Simulation summary

Q: What does an optimally tuned hybrid (PBE-based, with a spin-orbit correction) give for SrLi2SiTe4 (space group I-42m)?
A: The min. direct gap minus E$_g$ (optimally tuned hybrid DFT) is 0.00 eV.

Q: What does an optimally tuned hybrid (PBE-based, with a spin-orbit correction) give for epsilon-Ag$_2$V$_4$O$_{11}$?
A: The min. direct gap minus E$_g$ (optimally tuned hybrid DFT) is 0.18 eV.

Q: What does an optimally tuned hybrid (PBE-based, with a spin-orbit correction) give for LaZn$_3$As$_3$ (space group #62)?
A: The min. direct gap minus E$_g$ (optimally tuned hybrid DFT) is 0.15 eV.

Q: What does an optimally tuned hybrid (PBE-based, with a spin-orbit correction) give for Ba$_4$TiO$_6$ (space group #167)?
A: The min. direct gap minus E$_g$ (optimally tuned hybrid DFT) is 0.03 eV.

Task: estimate the an optimally tuned hybrid (PBE-based, with a spin-orbit correction) result for ZnC$_3$O$_3$N$_5$H$_5$ (space group #9).
Answer: min. direct gap minus E$_g$ (optimally tuned hybrid DFT) 0.06 eV

Task: estimate the an optimally tuned hybrid (PBE-based, with a spin-orbit correction) result for CsSb$_2$F$_7$ (space group #15).
Answer: min. direct gap minus E$_g$ (optimally tuned hybrid DFT) 0.05 eV

Q: What does an optimally tuned hybrid (PBE-based, with a spin-orbit correction) give for CuAl$_5$S$_8$ (space group #111)?
A: The min. direct gap minus E$_g$ (optimally tuned hybrid DFT) is 0.23 eV.

Q: What does an optimally tuned hybrid (PBE-based, with a spin-orbit correction) give for CuZn2InSe4 (space group I-42m)?
A: The min. direct gap minus E$_g$ (optimally tuned hybrid DFT) is 0.00 eV.

Task: estimate the an optimally tuned hybrid (PBE-based, with a spin-orbit correction) result for Sr$_6$HfSe$_8$ (space group #225).
Answer: min. direct gap minus E$_g$ (optimally tuned hybrid DFT) 0.00 eV

Q: What does an optimally tuned hybrid (PBE-based, with a spin-orbit correction) give for In$_2$AlN$_3$ (space group #186)?
A: The min. direct gap minus E$_g$ (optimally tuned hybrid DFT) is 0.00 eV.

Q: What does an optimally tuned hybrid (PBE-based) give for RbPrO$_2$ (space group #166) (remark: 4f levels left out)?
A: The min. direct gap minus E$_g$ (optimally tuned hybrid DFT) is 0.03 eV, the optimally tuned α$_{SR}$ is 23.7 % and the quadratic spread of the Wannier function used to tune the functional is 1.52 Å².

Task: estimate the an optimally tuned hybrid (PBE-based, with a spin-orbit correction) result for HgAuSeF (space group #11).
Answer: min. direct gap minus E$_g$ (optimally tuned hybrid DFT) 0.46 eV

Task: estimate the an optimally tuned hybrid (PBE-based, with a spin-orbit correction) result for MgSbF$_5$ (space group #15).
Answer: min. direct gap minus E$_g$ (optimally tuned hybrid DFT) 0.01 eV

Q: What does an optimally tuned hybrid (PBE-based, with a spin-orbit correction) give for KCuZrSe3 (space group Cmcm)?
A: The min. direct gap minus E$_g$ (optimally tuned hybrid DFT) is 0.00 eV.

Task: estimate the an optimally tuned hybrid (PBE-based, with a spin-orbit correction) result for Sr(SH)Br (space group #186).
Answer: min. direct gap minus E$_g$ (optimally tuned hybrid DFT) 0.00 eV

Q: What does an optimally tuned hybrid (PBE-based, with a spin-orbit correction) give for GaTaO$_4$ (space group #30)?
A: The min. direct gap minus E$_g$ (optimally tuned hybrid DFT) is 0.17 eV.